First-principles data

| Formula | Space group | Functional | Remark | Enthalpy of mixing ΔH_mix from the R3m end members AlGaPAs and AlInPAs [meV atom⁻¹] |
|---|---|---|---|---|
| Al3InGa2P3As3 | Cm | PBEsol+D3(BJ) | doubtful: it includes the strain energy of another functional's geometry | -2.402 |